DFT results

At the mBEEF level, PuNi5 (P6/mmm) (+0.5% (0001) biaxial strain) shows a N(E) within ~0.2 eV of EF of 1.890 states/eV per atom, a spin polarization around the Fermi energy of 46.80 % and a max. atomic spin moment ms of 4.939 Bohr magnetons.
According to GGA-PBEsol, RbPtO6I (P-31m) has a N(E) within ~0.4 eV of EF of 0.491 states/eV per atom and a ΔE relative to the P312 configuration of 228.0 meV per atom.
At the SevenNet-0 (machine-learned potential) level, BaCu3Si (P4/nmm) shows a cell volume per atom of 19 Å^3/atom.
At the BEEF-vdW level, Hf2TeSe6 (P-31m) shows a calculated lowest direct band-gap energy E_dir of 1.684 eV.
According to HSE06+D3(BJ), C6H9N3S2 (P2_1) (-1.5% (001) biaxial strain) (remark: doubtful: the cell isn't fully relaxed) has a cell volume per atom of 11 Å^3/atom.
At the HSE level, Cu3SbS4 (P-43m) (on the lattice of Cu3AsS4) shows a calculated bandgap energy of 0.0 eV. In the lab, unstrained Cu3SbS4 (famatinite, I-42m) shows a band gap of 0.74 eV (298 K).
According to HSE, PtSeTe (C2/m) (remark: doubtful: it includes the strain energy of another functional's geometry) has a ΔHf of -0.4 eV atom⁻¹.
At the GLLB-SC level, Ga3AlN4 (P3m1) (uniaxially strained by +1.6% along [0001]) shows a directional harmonic mean hole mass ⟨1/mh*⟩⁻¹ of 0.670 m_0.
At the MACE-MPA-0 (machine-learned potential) level, HfSnSSe3 (Cm) (remark: doubtful: it includes the strain energy of another functional's geometry) shows a ΔHf of -0.8 eV atom⁻¹.
According to GGA-PBEsol, Cr3Hf2Ta3C8 (P2/m) (+3% uniaxial strain along [001]) (remark: doubtful) has a N(E) within ~0.4 eV of EF of 0.508 states/eV per atom, a spin polarization around the Fermi energy of 32.68 % and an elastic strain energy of 12.36 meV per atom.
At the GGA-PBEsol level, HfPd9Si2 (P4/mmm) shows a ΔHf of -0.6 eV atom⁻¹.
According to DFT-LDA, MnCo7 (Fm-3m) (+2% (001) biaxial strain) (remark: doubtful) has a magnetocrystalline anisotropy energy E_MCA (positive favors an easy axis) of -0.035 meV per atom, an E_MCA/V (easy axis positive) of -0.551 MJ/m³, a μ_orb of the most magnetic element of 0.018 Bohr magnetons, an elastic strain energy of 8.462 meV per atom and a mean in-plane normal stress in the tension-positive convention of 4.615 GPa.